{"compound": "KYO2", "space_group": "P63/mmc, No. 194", "system": "Va_K (q = 0) defect, 32-atom cell", "method": "HSE06", "computed widest gap near the Fermi level [eV]": 5.339, "computed gap between filled and empty levels [eV]": 0.000, "net spin moment of the cell [μB]": 1, "largest spin moment on one atom [μB]": 0.086}
{"compound": "Ag2GaS3", "space_group": "Cc, No. 9", "system": "Se_S defect (site 3 of 3), 1 in 24", "method": "r²SCAN", "density of states within about 0.4 eV of the Fermi level [states/eV per atom]": 0.514}